We ran PBE0-D3(BJ)//ωB97X-D3(BJ) on the gas-phase dissociative ionization e⁻ + SiMe3(StBu) → SiMe2(StBu)⁺ + CH3 + 2 e⁻ (remark: not checked against measurements) and found that its minimum energy thermochemically required for the reaction at 0 K is 9.52 eV.
When the gas-phase ion-pair formation e⁻ + FeCpH(CO)2 → FeCpH(CO)⁻ + CO⁺ + e⁻ is calculated with r2SCAN-D4//ωB97X-D3(BJ) (remark: not checked against measurements), the minimum energy thermochemically required for the reaction at 0 K is 14.77 eV.
We ran B2GP-PLYP-D3(BJ)//ωB97X-D3(BJ) on the gas-phase dissociative ionization e⁻ + ZnCl(O2CH) → Zn(O2CH) + Cl⁺ + 2 e⁻ (remark: not checked against measurements) and found that its minimum energy thermochemically required for the reaction at 0 K is 17.21 eV.
When gas-phase negative ion formation via e⁻ + SiClBrI2 → SiBrI2 + Cl⁻ is calculated with CCSD(T)//ωB97X-D3(BJ) (remark: not checked against measurements), the minimum energy thermochemically required for the reaction at 0 K is 0.81 eV.
When the gas-phase EI fragmentation pathway OsO3F + e⁻ → OsO2F + O⁺ + 2e⁻ is calculated with PBE0-D3(BJ)//ωB97X-D3(BJ) (remark: not checked against measurements), the minimum energy thermochemically required for the reaction at 0 K is 17.66 eV.
When the gas-phase dissociative ionization e⁻ + WClBr3 → WClBr2⁺ + Br + 2 e⁻ is calculated with PBE0-D3(BJ)//ωB97X-D3(BJ) (remark: not checked against measurements; a ground state's spin is unsure), the minimum energy thermochemically required for the reaction at 0 K is 11.32 eV.
We ran B2GP-PLYP-D3(BJ)//ωB97X-D3(BJ) on e + Se(NH2) → Se+ + NH2- + e (ion-pair production, gas phase) (remark: not checked against measurements) and found that its minimum energy thermochemically required for the reaction at 0 K is 11.66 eV.
When dissociative electron attachment to gas-phase SiBr2I yielding SiBr2⁻ + I is calculated with ωB97M-V//ωB97X-D3(BJ) (remark: not checked against measurements), the minimum energy thermochemically required for the reaction at 0 K is -0.11 eV.
When the gas-phase dissociative ionization e⁻ + NsBu2 → CH3CH2CH(CH3)NC(CH3)CH2CH3⁺ + H + 2 e⁻ (parent molecule: di-sec-butylaminyl radical) is calculated with B2GP-PLYP-D3(BJ)//ωB97X-D3(BJ) (remark: not checked against measurements), the minimum energy thermochemically required for the reaction at 0 K is 9.11 eV.
When the gas-phase ion-pair formation e⁻ + 1,2,4,5-C6H2F4 → C6H2F3⁺ (SMILES Fc1[c]cc(F)c(F)c1) + F⁻ + e⁻ (parent molecule: 1,2,4,5-tetrafluorobenzene) is calculated with PBE0-D3(BJ)//ωB97X-D3(BJ) (remark: not checked against measurements), the minimum energy thermochemically required for the reaction at 0 K is 11.15 eV.
When the gas-phase dissociative electron attachment e⁻ + Se(OH)(OEt) → Se(OEt)⁻ + OH is calculated with B2GP-PLYP-D3(BJ)//ωB97X-D3(BJ) (remark: not checked against measurements), the minimum energy thermochemically required for the reaction at 0 K is 1.02 eV.
We ran PBE0-D3(BJ)//ωB97X-D3(BJ) on the gas-phase ion-pair process e⁻ + CoO(OH)2 → CoO(OH)⁺ + OH⁻ + e⁻ (remark: not checked against measurements; a ground state's spin is unsure) and found that its minimum energy thermochemically required for the reaction at 0 K is 10.90 eV.
We ran CCSD(T)//ωB97X-D3(BJ) on the reaction C3H6(g) + e⁻ → C2H3⁻(g) + CH3(g) (parent molecule: propene) (remark: not checked against measurements) and found that its minimum energy thermochemically required for the reaction at 0 K is 3.60 eV.
We ran PBE0-D3(BJ)//ωB97X-D3(BJ) on the gas-phase dissociative ionization e⁻ + GeH3(SiMe3) → GeH3⁺ + SiMe3 + 2 e⁻ (remark: not checked against measurements) and found that its minimum energy thermochemically required for the reaction at 0 K is 11.18 eV.
When the gas-phase dissociative electron attachment e⁻ + NiCpF → NiCp + F⁻ is calculated with B2GP-PLYP-D3(BJ)//ωB97X-D3(BJ) (remark: not checked against measurements), the minimum energy thermochemically required for the reaction at 0 K is 1.29 eV.
We ran r2SCAN-D4//ωB97X-D3(BJ) on the gas-phase dissociative electron attachment e⁻ + SiF2(NHMe) → SiF2⁻ + NHMe (remark: not checked against measurements) and found that its minimum energy thermochemically required for the reaction at 0 K is 1.92 eV.
We ran CCSD(T)//ωB97X-D3(BJ) on the gas-phase dissociative ionization e⁻ + SiH3(OMe) → SiH3⁺ + OCH3 + 2 e⁻ (remark: not checked against measurements) and found that its minimum energy thermochemically required for the reaction at 0 K is 12.83 eV.
When the production of OH⁻ plus GeH(OH) by dissociative attachment of a free electron to vapor-phase GeH(OH)2 is calculated with B2GP-PLYP-D3(BJ)//ωB97X-D3(BJ) (remark: not checked against measurements), the minimum energy thermochemically required for the reaction at 0 K is 1.03 eV.
We ran B2GP-PLYP-D3(BJ)//ωB97X-D3(BJ) on the gas-phase dissociative ionization e⁻ + SiH3(SMe) → SiH2(SMe)⁺ + H + 2 e⁻ (remark: not checked against measurements) and found that its minimum energy thermochemically required for the reaction at 0 K is 10.60 eV.
We ran PBE0-D3(BJ)//ωB97X-D3(BJ) on the gas-phase dissociative electron attachment e⁻ + ZnEt2(AsH3) → ZnEt(AsH3) + C2H5⁻ (remark: not checked against measurements) and found that its minimum energy thermochemically required for the reaction at 0 K is 3.08 eV.
When the process AgH(g) + e⁻ → Ag⁺(g) + H(g) + 2e⁻ is calculated with r2SCAN-D4//ωB97X-D3(BJ) (remark: not checked against measurements), the minimum energy thermochemically required for the reaction at 0 K is 10.12 eV.
When the gas-phase ion-pair formation e⁻ + ZrEtCl3 → ZrCl3⁻ + C2H5⁺ + e⁻ is calculated with PBE0-D3(BJ)//ωB97X-D3(BJ) (remark: not checked against measurements; a ground state's spin is unsure), the minimum energy thermochemically required for the reaction at 0 K is 9.62 eV.
When the gas-phase ion-pair dissociation e⁻ + V(O)H3 → VH3⁺ (rearranged) + O⁻ + e⁻ is calculated with B2GP-PLYP-D3(BJ)//ωB97X-D3(BJ) (remark: not checked against measurements), the minimum energy thermochemically required for the reaction at 0 K is 12.16 eV.
We ran CCSD(T)//ωB97X-D3(BJ) on gas-phase negative ion formation via e⁻ + MoSCl → MoS + Cl⁻ (remark: not checked against measurements; some of this molecule's thresholds have a large triples correction) and found that its minimum energy thermochemically required for the reaction at 0 K is 0.97 eV.